Crystal & Symmetry & System & Functional & Average outward displacement of the defect's nearest neighbors [Å] & Maximum host-atom displacement Δr$_{max}$ [Å] \\
\hline
AlB2-type NbB2 & P6/mmm & neutral B vacancy, 24-atom cell & r2SCAN meta-GGA & -0.002 & 0.026 \\